Computed values

With LC-ωPBE-D3(BJ)/SMD//B3LYP-D4 with no outer waters, we obtain for the aqueous equilibrium [Zr(OH)2(H2O)6]²⁺ + C6H6O3 ⇌ [Zr(C6H5O3)(OH)(H2O)4]²⁺ + 3 H2O (ligand, in any protonation state: maltolate) (remark: not checked against measurements, and ωB97M-V/SMD's mean absolute error on binding constants is 9.3 log units) a log K at 25 °C of 12.8.

Calculations on the aqueous equilibrium [MoOF(OH)3(H2O)]⁻ + HF ⇌ [MoOF2(OH)2]⁻ + 2 H2O with ωB97M-V/SMD//B3LYP-D4 with no outer waters (remark: not checked against measurements, and ωB97M-V/SMD's mean absolute error on binding constants is 9.3 log units) yield a log K at 25 °C of 9.9 and a standard free energy of reaction (ΔG°_r, 25 °C) of -56.4 kJ mol⁻¹.

With LC-ωPBE-D3(BJ)/SMD//B3LYP-D4 with no outer waters, we obtain for the aqueous equilibrium [Hf(OH)4(H2O)2] + C4H6O4 ⇌ [Hf(C4H4O4)(OH)2(H2O)2] + 2 H2O (ligand, in any protonation state: succinate) (remark: not checked against measurements, and ωB97M-V/SMD's mean absolute error on binding constants is 9.3 log units) a log K at 25 °C of 8.5.

Calculations on the aqueous ligand substitution [MoO2(C6H4O2)(OH)(H2O)]⁻ + C6H6O2 → [MoO2(C6H4O2)(C6H5O2)(H2O)]⁻ + H2O (ligand, in any protonation state: catecholate) with r²SCAN-D4/SMD//B3LYP-D4 with 12 explicit outer waters (remark: not checked against measurements, and ωB97M-V/SMD's mean absolute error on binding constants is 2.5 log units) yield a log K at 25 °C of 3.1.

Calculations on the aqueous equilibrium [Sn(C6H4O2)(OH)2(H2O)2] + C6H6O2 ⇌ [Sn(C6H4O2)2(H2O)2] + 2 H2O (ligand, in any protonation state: catecholate) with PBE0-D3(BJ)/SMD//B3LYP-D4 with no outer waters (remark: not checked against measurements, and ωB97M-V/SMD's mean absolute error on binding constants is 9.3 log units) yield a log K at 25 °C of 1.8.

Calculations on the aqueous ligand substitution [Sb(OH)6]⁻ + H4SiO4 → [Sb(H3SiO4)(OH)5]⁻ + H2O (ligand, in any protonation state: silicate) with PBE0-D3(BJ)/SMD//B3LYP-D4 with 12 explicit outer waters (remark: not checked against measurements, and ωB97M-V/SMD's mean absolute error on binding constants is 2.5 log units) yield a log K at 25 °C of 2.3.

With PBE0-D3(BJ)/SMD//B3LYP-D4 with no outer waters, we obtain for the aqueous equilibrium [Ti(C2O4)2(OH)2]²⁻ + C2H2O4 ⇌ [Ti(C2O4)3]²⁻ + 2 H2O (ligand, in any protonation state: oxalate) (remark: not checked against measurements, and ωB97M-V/SMD's mean absolute error on binding constants is 9.3 log units) a log K at 25 °C of 7.8.

Calculations on the conversion of [SiO2(OH)2]²⁻ and C9H7NO to [SiO2(C9H6NO)(OH)]²⁻ and H2O in the aqueous phase (ligand, in any protonation state: 8-hydroxyquinolinate) with ωB97M-V/SMD//B3LYP-D4 with 12 explicit outer waters plus a DLPNO-CCSD(T) correction found without them (remark: not checked against measurements, and ωB97M-V/SMD's mean absolute error on binding constants is 2.5 log units) yield a log K at 25 °C of 2.4.